First-principles data

PtPd5Ni6 (Pmm2) was studied in MACE-MPA-0 (machine-learned potential), where its min. optical phonon freq. at Γ (imag. as negative) equals 24.17 cm⁻¹. CBr3F (Pnma) (at 3 GPa) was studied in r²SCAN+D3(BJ), where its min. optical phonon freq. at Γ (imag. as negative) equals 30.12 cm⁻¹. Within optB88-vdW, GeBi2Te4 (I-4m2) is found to have a min. optical phonon freq. at Γ (imag. as negative) of -108.9 cm⁻¹. ScW5 (C2/m) was studied in DFT-PBEsol, where its min. optical phonon freq. at Γ (imag. as negative) equals 124.9 cm⁻¹. K2Ca2SbBi (P4mm) was studied in PET-OMAD-S (machine-learned potential), where its min. optical phonon freq. at Γ (imag. as negative) equals 52.11 cm⁻¹. BaYAlO4 (I4mm) was studied in DFT-r2SCAN, where its min. optical phonon freq. at Γ (imag. as negative) equals 100.2 cm⁻¹. Within DFT-PBEsol, Zr5Zn (P4/mmm) is found to have a min. optical phonon freq. at Γ (imag. as negative) of 61.22 cm⁻¹. Within Stillinger-Weber (force field), Cd3HgS2Se2 (R3m) is found to have a min. optical phonon freq. at Γ (imag. as negative) of 46.41 cm⁻¹.